Within DFT (r2SCAN), Cr on Ta's site in Aurivillius-phase SrBi2Ta2O9 in Cmc21 is found to have a Bader charge of the Cr atom in charge state +1 of 2.27 e, a Bader charge of the Cr atom in charge state 0 of 2.21 e, a Bader charge of the Cr atom in charge state -1 of 2.09 e and a Bader charge of the Cr atom in charge state -2 of 1.91 e.
The Cr interstitial in α-GeSe in Pnma was studied in r2SCAN+rVV10, where its Bader charge of the Cr atom in charge state +3 equals 1.07 e and its Bader charge of the Cr atom in charge state -1 equals 0.89 e.
Cr on the Pb site in TiZrPb₂O₆ in R3m (site 3a, first coordination shell 9 × O, average site–O distance 2.77 Å) was studied in DFT (r2SCAN), where its Bader charge of the Cr atom in charge state +4 equals 2.23 e, its Bader charge of the Cr atom in charge state +3 equals 2.10 e, its Bader charge of the Cr atom in charge state +1 equals 1.79 e, its Bader charge of the Cr atom in charge state 0 equals 1.39 e and its Bader charge of the Cr atom in charge state -1 equals 1.35 e.